| compound | space group | system | theory | remark | result |
|---|---|---|---|---|---|
| (100) Ag1 Al1 S2 surface | Pna2_1, no. 33 | film thickness 6.6 Å | DFT-LDA | - | ionization energy 5.87 eV |
| Cs3TeO3F3 | R3 | N substituting for O, 1 in 9 | HSE06 hybrid DFT | - | theoretical widest gap near the Fermi level 2.507 eV; theoretical gap between filled and empty levels 2.507 eV; net spin moment of the cell 1 μB; largest spin moment on one atom 0.716 μB |
| (110) Mg1 Ni1 Si1 surface | Pnma, no. 62 | film thickness 10.1 Å | DFT-LDA | - | work function 4.44 eV |
| La2 O6 Pb1 Sn1 | R3, no. 146 | neutral lanthanum vacancy defect (site 2 of 2), 40 atoms per supercell | r2SCAN meta-GGA | - | mean outward shift of the defect site's first shell of neighbours 0.573 Å; largest shift of a host atom 0.954 Å |
| Al3 Au2 Hf3 Ir1 | P-62m, no. 189 | - | r2SCAN+SOC | - | density of states within about 0.2 eV of the Fermi level 0.458 states/eV per atom |
| (010) H2 K1 N1 surface | P2_12_12, no. 18 | film thickness 10.5 Å | PBEsol+D3(BJ) | - | electron affinity 1.09 eV |
| Cu2Ni3Ge2 | R-3m | neutral Cu vacancy, 28-atom cell | HSE06 hybrid DFT | - | density of states within about 0.4 eV of the Fermi level 0.345 states/eV per atom |
| (11-20) Cl6 Mn1 Sn1 Tl2 surface | R-3, no. 148 | film thickness 11.1 Å | r2SCAN meta-GGA | not the ground state | surface energy 0.12 J/m2 |
| Cu1 Pt1 Zr4 | I422, no. 97 | - | DFT (PBEsol) | - | density of states within about 0.2 eV of the Fermi level 1.070 states/eV per atom; shear modulus (Hill average) 31.00 GPa; Young's modulus (Hill average) 86.43 GPa; elastic constant C11 189.7 GPa; elastic constant C12 124.8 GPa; elastic constant C13 101.4 GPa |
| Hg1 Mg1 Te4 Zn2 | P3m1, no. 156 | - | DFT (PBEsol) | - | volume 30.8 Å³/atom |
| C5 Hf1 W1 Zr3 | R3m, no. 160 | niobium substitutional on hafnium, site fraction 1/4 | DFT (PBEsol) | doubtful: the cells may differ in a second way, such as a distortion that only some of them made, so their differences needn't come from the stated change | substitution energy 0.70 eV |
| 1T-NbS2 | P-3m1, no. 164 | selenium substitutional on sulfur, site fraction 1/18 | r2SCAN+D3(BJ) | - | substitution energy 0.46 eV |
| Al1 Nb1 O6 Pb2 | Fm-3m, no. 225 | tin substitutional on lead, site fraction 1/8 | HSE06 hybrid DFT | - | theoretical widest gap near the Fermi level 3.019 eV; theoretical gap between filled and empty levels 3.019 eV |
| SrPd2GeP | I4mm | Cd substituting for Pd, 1 in 10 | rev-vdW-DF2 | - | density of states within about 0.4 eV of the Fermi level 0.420 states/eV per atom |
| (100) F1 Se2 Sr1 Y1 surface | P4/nmm, no. 129 | film thickness 10.1 Å | DFT (PBEsol) | - | mean distance to the nearest neighbour 2.567 Å; distance between the film's outermost nuclei 8.702 Å; shortest distance between two atoms 2.316 Å |
| LaRu2AlO6 | Pmn21 | - | DFT (PBEsol) | - | energy of formation -1.93 eV/atom |
| Ni1 Ru1 Si2 Ta2 | R3m, no. 160 | neutral antisite silicon on the nickel sublattice, 24 atoms per supercell, pure elements as reference | SCAN+rVV10 | doubtful: it includes the strain energy of another functional's geometry | defect formation energy 4.10 eV |
| (101) Au5 Cu4 Ge1 surface | P4/mmm, no. 123 | film thickness 12.2 Å | HSE06 hybrid DFT | doubtful: it includes the strain energy of another functional's geometry | surface energy 0.98 J/m2 |
| Na1 Nb1 O7 Sc1 V1 | P1, no. 1 | - | r2SCAN meta-GGA | - | volume 13.9 Å³/atom |
| Ir7Al | Fm-3m | Hg substituting for Al, 1 in 4 | PET-MAD-S 1.6 (machine-learned potential) | - | substitution energy 3.31 eV |
| B1 Pd3 | P6_322, no. 182 | - | HSE06 hybrid DFT | doubtful: it includes the strain energy of another functional's geometry | energy of formation -0.36 eV/atom |
| (100) N3 Ta1 Zn2 surface | Cmc2_1, no. 36 | film thickness 9.7 Å | SCAN+rVV10 | - | ionization energy 5.80 eV |
| Ni9 Ti1 Zr2 | P4/mmm, no. 123 | neutral zirconium vacancy defect, 48 atoms per supercell, pure elements as reference | r2SCAN meta-GGA | - | defect formation energy 3.03 eV |
| Au1 Hf2 Pd2 | - | slab cut parallel to the (001) plane, ~10 Å thick, indexed on the ordered crystal's axes, outermost Au replaced by Ag | HISS | - | work function 4.21 eV |
| Au5 Cs4 K1 | P4/mmm, no. 123 | - | DFT (PBEsol) | - | volume 34.8 Å³/atom |
| CsLiMnTe2 | I-4m2 | - | DFT (PBEsol) | not the ground state | theoretical widest gap near the Fermi level 0.424 eV; theoretical gap between filled and empty levels 0.424 eV |
| As3 S1 Sn4 | Cmmm, no. 65 | - | r2SCAN meta-GGA | - | lattice constant a 8.121 Å; lattice constant b 11.56 Å; lattice constant c 4.063 Å; density 6.372 g/cm³; mean distance to the nearest neighbour 2.861 Å; mean distance from S to its 6 nearest neighbours 2.901 Å |
| Hf1 Ni9 Si2 | P4/mmm, no. 123 | neutral antisite hafnium on the silicon sublattice, 48 atoms per supercell | DFT (PBEsol) | - | density of states within about 0.4 eV of the Fermi level 0.509 states/eV per atom |
| Ba3 O5 Si1 | I4/mcm, no. 140 | boron substitutional on silicon, site fraction 1/8 | HSE06 hybrid DFT | doubtful: the cell isn't fully relaxed | theoretical widest gap near the Fermi level 4.795 eV; theoretical gap between filled and empty levels 0.000 eV; net spin moment of the cell 1 μB; largest spin moment on one atom 0.130 μB |
| Co1 In1 Ni1 Sb1 | Pmma, no. 51 | neutral boron interstitial, 32 atoms per supercell | r2SCAN meta-GGA | doubtful | net spin moment of the cell 5.912 μB |
| Au4Cu2Zn3 | C2/m | - | PET-OMAD-S (machine-learned potential) | - | volume 14.6 Å³/atom |
| (001) Au1 Fe1 Pd3 surface | C2/c, no. 15 | film thickness 9.0 Å | DFT (PBEsol) | - | density of states within about 0.2 eV of the Fermi level 0.801 states/eV per atom; spin polarisation near the Fermi level -62.26 %; largest spin moment on one atom 3.352 μB |